BNi(112) surface [I4_1/amd], spin polarisation off by r²SCAN => E_vac − EF 5.28 eV
E-phase NiSiTi(013) surface, spin polarisation off by r²SCAN => E_vac − EF 4.41 eV
Hf2KS4(001) surface [Pnma] by r²SCAN => E_vac − EF 3.20 eV
L1₁-ordered CuPt(02-21) surface by r²SCAN => E_vac − EF 5.17 eV
B2Co5Mg2Si(111) surface [P4/mbm], spin polarisation off by r²SCAN => E_vac − EF 4.11 eV
Ba2Y3Te6 [C2/m], (010) surface by r2SCAN+rVV10 => E_vac − EF 3.45 eV
Hf3Sb2N2 [R-3m], (0001) surface by r²SCAN => E_vac − EF 4.45 eV
ZrPb2 [I4/mcm], (211) surface by r²SCAN => E_vac − EF 3.75 eV
MgNi2Ga [Fm-3m], (110) surface, no spin by r²SCAN => E_vac − EF 4.30 eV
Hf3Ni4Si4 [Immm], (510) surface, no spin by r²SCAN => E_vac − EF 4.27 eV
Ta3Ga2N [P4132], (210) surface by r²SCAN => E_vac − EF 4.11 eV
In2LaPt(010) surface [Cmcm] by r²SCAN => E_vac − EF 3.07 eV
MoN2Ti(10-12) surface [P6_3/mmc] by r²SCAN => E_vac − EF 3.92 eV
GaNTi2(011) surface [Cmcm] by r²SCAN => E_vac − EF 3.78 eV
TbCoGe2 [Cmcm], (110) surface, no spin by r²SCAN => E_vac − EF 3.47 eV
InPdSn(100) surface [F-43m] by r²SCAN => E_vac − EF 4.36 eV
N2TaTi(110) surface [P4/mmm] by r²SCAN => E_vac − EF 2.85 eV
GeOs4Si3(01-18) surface [R-3m] by r²SCAN => E_vac − EF 4.99 eV
Ta3MoNi2 [Fmm2], (100) surface, no spin by r²SCAN => E_vac − EF 4.30 eV
Be3Ir4V(011) surface [Pmmn] by r²SCAN => E_vac − EF 4.59 eV
SnGe2 [Pmma], (103) surface by r²SCAN => E_vac − EF 4.67 eV
AlOs4ScTaTi(312) surface [P4/mmm] by r²SCAN => E_vac − EF 4.08 eV
CoSn-type PtTl(10-12) surface by r2SCAN+rVV10 => E_vac − EF 4.31 eV
Mo3TcV4(121) surface [Pmmm] by r²SCAN => E_vac − EF 4.24 eV
BCo2Fe(201) surface [Pnma] by r²SCAN => E_vac − EF 4.69 eV
NiAs-type NbS [P63/mmc], (20-21) surface by r²SCAN => E_vac − EF 3.89 eV
Ga2IrNi(331) surface [Fm-3m], spin polarisation off by r2SCAN+rVV10 => E_vac − EF 4.79 eV
Ba2Th3CSb3 [P63/mcm], (10-12) surface by r²SCAN => E_vac − EF 2.52 eV
Ni4PrRu(100) surface [Cmmm] by r²SCAN => E_vac − EF 3.99 eV
MoAlB MAB phase [Cmcm], (010) surface by r²SCAN => E_vac − EF 3.19 eV
NNi3Pt(111) surface [Pm-3m], spin polarisation off by GGA-PBEsol => E_vac − EF 5.51 eV
STa(112) surface [P4/nmm] by r2SCAN+rVV10 => E_vac − EF 4.09 eV